Computed values

formula & symmetry & functional & result \\
\hline
SrPbHf2S5O & Imm2 & DFT-PBEsol & average distance d_avg from S to the 2 nearest atoms 2.517 angstrom \\
Li2Ba2ZrSeS4 & C2/m & DFT-r2SCAN & average distance d_avg from S to the 2 nearest atoms 2.504 angstrom; average distance d_avg from Se to the 2 nearest atoms 2.485 angstrom \\
ordered Al2Se0.5S2.5 & P1 & DFT-HSE06 & average distance d_avg from S to the 2 nearest atoms 2.249 angstrom \\
Si2S3O & C2 & DFT-r2SCAN & average distance d_avg from S to the 2 nearest atoms 2.127 angstrom; average distance d_avg from O to the 2 nearest atoms 1.641 angstrom \\